MACE-MPA-0 (machine-learned potential) gives MoTa (space group #47) a volume of 16.8 Å³ per atom.